With r2SCAN+rVV10, we obtain for a shorted capacitor of polar (Pca21) Hf0.5Zr0.5O2 (001) between RuAl(110) electrodes (8 cation planes thick, ordered alloy, CsCl-type RuAl strained to fit the film, abrupt single-domain model, polarization counted from cubic fluorite, with 1/2 O added and 1/2 H added for each outermost cation at its top interface, polarized toward the top interface, at the interface that the polarization points toward) (remark: not checked against measurements) an areal density of contacts from the film's Hf to the electrode's Ru of 7.6 per nm², a shortest length of contacts from the film's Hf to the electrode's Ru of 2.95 Å, a mean length of contacts from the film's Hf to the electrode's Ru of 3.33 Å, an areal density of contacts from the film's Hf to the electrode's Al of 6.3 per nm², a shortest length of contacts from the film's Hf to the electrode's Al of 3.06 Å and a mean length of contacts from the film's Hf to the electrode's Al of 3.23 Å.